First-principles data

- ordered CaSe<sub>0.5</sub>S<sub>0.5</sub> (No. 166): r²SCAN hole polaron binding energy (Fröhlich model) 68 meV, binding energy E<sub>b</sub> of the Frohlich electron polaron 57 meV
- Zr<sub>2</sub>N<sub>2</sub>S (No. 194): r²SCAN hole polaron binding energy (Fröhlich model) 49 meV, binding energy E<sub>b</sub> of the Frohlich electron polaron 46 meV